With scalar-relativistic CCSD(T), we obtain for the isolated neutral Ru–La diatomic system (lowest electronic state found, relative to the separate atoms) (remark: not checked against measurements) an interaction energy (1.2 Å apart) of 94.03 eV, an interaction energy (1.3 Å apart) of 55.34 eV, an interaction energy (1.4 Å apart) of 31.24 eV, an interaction energy (1.5 Å apart) of 16.14 eV and an interaction energy (1.6 Å apart) of 6.733 eV.
With scalar-relativistic CCSD(T), we obtain for the isolated neutral N–Re diatomic system (lowest electronic state found, relative to the separate atoms) (remark: not checked against measurements) an interaction energy (0.2 Å apart) of 8251.8 eV, an interaction energy (0.3 Å apart) of 3288.2 eV, an interaction energy (0.35 Å apart) of 2203.6 eV, an interaction energy (0.4 Å apart) of 1516.8 eV, an interaction energy (0.45 Å apart) of 1075.2 eV and an interaction energy (0.5 Å apart) of 781.0 eV.
With scalar-relativistic PBE0, we obtain for the isolated neutral Br–Pb diatomic system (lowest electronic state found, relative to the separate atoms) (remark: not checked against measurements; lacks spin-orbit coupling, which matters here) an interaction energy (1.8 Å apart) of 6.700 eV, an interaction energy (2 Å apart) of 0.630 eV, an interaction energy (2.2 Å apart) of -2.106 eV and an interaction energy (2.4 Å apart) of -3.181 eV.
With scalar-relativistic ωB97M-V, we obtain for the isolated neutral Tc–Pb diatomic system (lowest electronic state found, relative to the separate atoms) (remark: not checked against measurements) an interaction energy (0.4 Å apart) of 7980.2 eV, an interaction energy (0.45 Å apart) of 5573.3 eV, an interaction energy (0.5 Å apart) of 4002.8 eV, an interaction energy (0.6 Å apart) of 2217.2 eV, an interaction energy (0.7 Å apart) of 1289.1 eV and an interaction energy (0.8 Å apart) of 763.3 eV.
With scalar-relativistic LDA, we obtain for the isolated neutral Mg–Kr diatomic system (lowest electronic state found, relative to the separate atoms) (remark: not checked against measurements) an interaction energy (0.5 Å apart) of 900.4 eV, an interaction energy (0.6 Å apart) of 524.8 eV, an interaction energy (0.7 Å apart) of 309.5 eV, an interaction energy (0.8 Å apart) of 191.4 eV, an interaction energy (0.9 Å apart) of 125.4 eV and an interaction energy (1 Å apart) of 86.16 eV.
Calculations on an isolated pair of neutral Ta and Bi atoms (lowest electronic state found, relative to the separate atoms) with scalar-relativistic ωB97M-V (remark: not checked against measurements) yield an interaction energy (0.45 Å apart) of 7969.5 eV, an interaction energy (0.5 Å apart) of 5539.7 eV, an interaction energy (0.6 Å apart) of 2859.0 eV, an interaction energy (0.7 Å apart) of 1593.1 eV, an interaction energy (0.8 Å apart) of 929.1 eV and an interaction energy (0.9 Å apart) of 563.0 eV.
With scalar-relativistic PBE0, we obtain for the isolated neutral P–Ru diatomic system (lowest electronic state found, relative to the separate atoms) (remark: not checked against measurements) an interaction energy (0.2 Å apart) of 11788.6 eV, an interaction energy (0.25 Å apart) of 7220.3 eV, an interaction energy (0.3 Å apart) of 4748.3 eV, an interaction energy (0.35 Å apart) of 3307.8 eV, an interaction energy (0.4 Å apart) of 2346.6 eV and an interaction energy (0.45 Å apart) of 1673.4 eV.
With scalar-relativistic LDA, we obtain for an isolated pair of neutral He and Mo atoms (lowest electronic state found, relative to the separate atoms) (remark: not checked against measurements) an interaction energy (0.7 Å apart) of 72.02 eV, an interaction energy (0.8 Å apart) of 44.95 eV, an interaction energy (0.9 Å apart) of 28.77 eV, an interaction energy (1 Å apart) of 18.51 eV, an interaction energy (1.1 Å apart) of 11.84 eV and an interaction energy (1.2 Å apart) of 7.608 eV.
With scalar-relativistic CCSD(T), we obtain for the isolated neutral Mg–Ga diatomic system (lowest electronic state found, relative to the separate atoms) (remark: not checked against measurements) an interaction energy (0.2 Å apart) of 7113.8 eV, an interaction energy (0.25 Å apart) of 4520.2 eV, an interaction energy (0.3 Å apart) of 2957.0 eV, an interaction energy (0.35 Å apart) of 2005.2 eV, an interaction energy (0.4 Å apart) of 1401.3 eV and an interaction energy (0.45 Å apart) of 1006.4 eV.
With scalar-relativistic ωB97M-V, we obtain for the isolated neutral H–K diatomic system (lowest electronic state found, relative to the separate atoms) (remark: not checked against measurements) an interaction energy (0.6 Å apart) of 42.55 eV, an interaction energy (0.7 Å apart) of 26.71 eV, an interaction energy (0.8 Å apart) of 17.70 eV, an interaction energy (0.9 Å apart) of 12.27 eV, an interaction energy (1 Å apart) of 8.451 eV and an interaction energy (1.1 Å apart) of 5.756 eV.
Calculations on the isolated neutral Ca–W diatomic system (lowest electronic state found, relative to the separate atoms) with scalar-relativistic MP2 (remark: not checked against measurements; lacks spin-orbit coupling, which matters here; less sure, as one determinant describes the pair poorly) yield an interaction energy (2 Å apart) of 2.116 eV.
With scalar-relativistic Hartree-Fock, we obtain for the isolated neutral F–Lu diatomic system (lowest electronic state found, relative to the separate atoms) (remark: not checked against measurements) an interaction energy (0.5 Å apart) of 927.5 eV, an interaction energy (0.6 Å apart) of 505.2 eV, an interaction energy (0.7 Å apart) of 280.7 eV, an interaction energy (0.8 Å apart) of 159.8 eV, an interaction energy (0.9 Å apart) of 93.88 eV and an interaction energy (1 Å apart) of 56.16 eV.